| crystal | case | theory | remark | result |
|---|---|---|---|---|
| clean (100) surface of silicon with p(2×2) ordering of buckled dimers | surface Si atom (bonded to 3 Si, and to O of the adsorbate; 0.5 Å below the adsorbate-free surface's top heavy atom) beside intact adsorbed iPrOH, adsorption density 0.85 nm⁻² | r2SCAN+rVV10 | - | length of the shortest silicon–silicon bond 2.36 angstrom; length of the longest silicon–silicon bond 2.40 angstrom; Si–O bond length to the adsorbate 1.86 angstrom |
| bare, unpassivated (001) surface of the C54 polymorph of TiSi2 | surface Si atom (bonded to 2 Si and 4 Ti, and to Ga of the adsorbate; 0.1 Å below the adsorbate-free surface's top heavy atom) beside intact adsorbed GaMe3, adsorption density 0.64 nm⁻² | r2SCAN+rVV10 | the thin slab distorts; the surface is metastable, as it has a lower form; at best metastable, as a reacted form is lower | length of the shortest silicon–silicon bond 2.44 angstrom; length of the longest silicon–silicon bond 2.53 angstrom; min. Si-Ti bond distance 2.61 angstrom; longest Si–Ti bond length 2.75 angstrom; Si–Ga bond length to the adsorbate 2.46 angstrom |
| bare Si0.5Ge0.5(100), with buckled dimers (p(2×2)) | surface Si atom (bonded to 2 Si and Ge, and to N of the adsorbate; 0.6 Å below the adsorbate-free surface's top heavy atom) beside reacted SiMe2(NMe2)2 (split into C4H12NSi (on Ge and Si) and C2H6N (on Si)), coverage 0.82 per nm² | r2SCAN+rVV10 | one random arrangement of the alloy; other products may be lower | length of the shortest silicon–silicon bond 2.33 angstrom; length of the longest silicon–silicon bond 2.40 angstrom; d(Si–Ge) 2.51 angstrom; Si–N bond length to the adsorbate 1.96 angstrom |